Calculated properties

[LC-ωPBE-D3(BJ)/SMD//B3LYP-D4] the aqueous cleavage of the Ge-O bond of Ge(OH)3-OH by HCl, 3 further explicit waters, etchant at 1 mol/L, its parts already together, an alternative to the lowest path found, associative path (remark: this method missed its lab check): effective activation Gibbs energy at 25 °C (maximum rise above the lowest preceding minimum, reactants included) = 30.7 kJ/mol
[r²SCAN-D4/SMD//B3LYP-D4] the aqueous cleavage of the Si-Si bond of SiH(SiH3)2-SiH3 (a cluster model of silicon) by water (helped by ethylenediamine), 3 further explicit waters, etchant at 1 mol/L, associative path (remark: this method missed its lab check): effective activation Gibbs energy at 25 °C (maximum rise above the lowest preceding minimum, reactants included) = 70.8 kJ/mol, base-10 logarithm of the per-bond Eyring rate in s⁻¹ at 25 °C and an etchant concentration of 1 mol L⁻¹ = 0.4
[ωB97M-V/SMD//B3LYP-D4] the aqueous cleavage of the Ge-Si bond of GeH2(OH)-SiH3 (a cluster model of SiGe) by HF2⁻, 3 further explicit waters, etchant at 1 mol/L, direct path with no adduct (remark: this method missed its lab check; ωB97M-V's barriers for Ge and SiGe are far above those from measured etch rates): effective activation Gibbs energy at 25 °C (maximum rise above the lowest preceding minimum, reactants included) = 144.8 kJ/mol, base-10 logarithm of the per-bond Eyring rate in s⁻¹ at 25 °C and an etchant concentration of 1 mol L⁻¹ = -12.6, log_10 of the per-bond second-order Eyring rate constant (M⁻¹ s⁻¹) at 25 °C in the dilute limit = -12.6
[r²SCAN-D4/SMD//B3LYP-D4] the aqueous cleavage of the Si-Si bond of Si(SiH3)(PH2)(OH)-SiH3 (a cluster model of silicon with phosphorus) by water, 3 further explicit waters, in pure water, associative path (remark: this method missed its lab check): effective activation Gibbs energy at 25 °C (maximum rise above the lowest preceding minimum, reactants included) = 104.0 kJ/mol, log10 of the per-bond transition state theory rate in s⁻¹ at 25 °C in pure H2O = -5.4
[ωB97M-V/SMD//B3LYP-D4] the aqueous cleavage of the Si-O bond of Si(OH)3-OSiH3 (a cluster model of SiO2) by acetic acid, 3 further explicit waters, etchant at 1 mol/L, an alternative to the lowest path found, associative path (remark: this method missed its lab check): effective activation Gibbs energy at 25 °C (maximum rise above the lowest preceding minimum, reactants included) = 79.4 kJ/mol
[LC-ωPBE-D3(BJ)/SMD//B3LYP-D4] Sc–O bond cleavage in Sc(OH)2(H2O)-OSc(OH)2(H2O) (a cluster model of Sc2O3) by HF2⁻ in aqueous solution, extra explicit H2O: 3, etchant: 1 mol/L, path: alternative to lowest found, mechanism: metal binds incoming group first (remark: this method missed its lab check; the metal has fewer neighbors than in many solids, so may react far more easily than its film; the metal may hold too few waters; ωB97M-V's barriers on metals are below measured ones; forms with a further bridge, which can be much lower, were left out): effective activation Gibbs energy at 25 °C (maximum rise above the lowest preceding minimum, reactants included) = 51.8 kJ/mol
[r²SCAN-D4/SMD//B3LYP-D4] aqueous cleavage of the Si-O bond of Si(CH2Cl)(OH)2-OSiH3 (a cluster model of a low-k film or a silane's monolayer) by H3PO4, plus 3 explicit H2O, etchant conc. 1 M, proceeding associatively (remark: this method missed its lab check): effective activation Gibbs energy at 25 °C (maximum rise above the lowest preceding minimum, reactants included) = 66.9 kJ/mol, base-10 logarithm of the per-bond Eyring rate in s⁻¹ at 25 °C and an etchant concentration of 1 mol L⁻¹ = 1.1
[ωB97M-V/C-PCM//B3LYP-D4] Si–N bond cleavage in the silicon nitride cluster model Si(OH)3-N(SiH3)2 by two HF molecules in aqueous solution, extra explicit H2O: 3, etchant: 1 mol/L, preassociated, mechanism: associative (remark: this method missed its lab check; ωB97M-V's Si-N barriers are far below those from measured etch rates): effective activation Gibbs energy at 25 °C (maximum rise above the lowest preceding minimum, reactants included) = 73.6 kJ/mol, base-10 logarithm of the per-bond Eyring rate in s⁻¹ at 25 °C and a pre-associated etchant concentration of 1 mol L⁻¹ = -0.1
[ωB97M-V/C-PCM//B3LYP-D4] Si–O bond cleavage in Si(OSiH3)3-OH (a cluster model of SiO2) by aqueous F⁻ in the presence of NH4⁺, associative alternative to the most favorable pathway found, 1 M etchant as a preformed complex, 3 added explicit waters (remark: this method missed its lab check): effective activation Gibbs energy at 25 °C (maximum rise above the lowest preceding minimum, reactants included) = 68.3 kJ/mol
[DLPNO-CCSD(T)/CBS//B3LYP-D4 plus ωB97M-V/SMD solvation] aqueous-phase Cl2 oxidation of the SiH(SiH3)2-SiH3 cluster model of Si at its Si-Si bond, +3 explicit H2O, 1 M etchant, 1-step oxidation (remark: this method missed its lab check): effective activation Gibbs energy at 25 °C (maximum rise above the lowest preceding minimum, reactants included) = 99.0 kJ/mol, base-10 logarithm of the per-bond Eyring rate in s⁻¹ at 25 °C and an etchant concentration of 1 mol L⁻¹ = -4.6
[r²SCAN-D4/SMD//B3LYP-D4] Zr(OH)3-NHZr(OH)3 + H3PO4 reaction in water (Zr–N cleavage, cluster model of an oxidized Zr nitride surface), pathway with the entering group first bound to the metal, at 1 M etchant with 3 more explicit waters (remark: this method missed its lab check; rough, as its top isn't a saddle; the metal has fewer neighbors than in many solids, so may react far more easily than its film; the metal may hold too few waters; ωB97M-V's barriers on metals are below measured ones; forms with a further bridge, which can be much lower, were left out): effective activation Gibbs energy at 25 °C (maximum rise above the lowest preceding minimum, reactants included) = 61.2 kJ/mol, base-10 logarithm of the per-bond Eyring rate in s⁻¹ at 25 °C and an etchant concentration of 1 mol L⁻¹ = 2.1
[ωB97M-V/SMD//B3LYP-D4] aqueous cleavage of the Si-O bond of Si(OH)-O at a corner of the prism Si6O9, on the edge between its two triangles, whose other corners bear H (a cluster model of SiO2) by acid hydrolysis with H3O⁺, plus 3 explicit H2O, etchant conc. 1 M, proceeding associatively (remark: this method missed its lab check; probably too high, as the hydronium must stay beside the bond): effective activation Gibbs energy at 25 °C (maximum rise above the lowest preceding minimum, reactants included) = 99.0 kJ/mol, base-10 logarithm of the per-bond Eyring rate in s⁻¹ at 25 °C and an etchant concentration of 1 mol L⁻¹ = -4.5, log_10 of the per-bond second-order Eyring rate constant (M⁻¹ s⁻¹) at 25 °C in the dilute limit = -4.5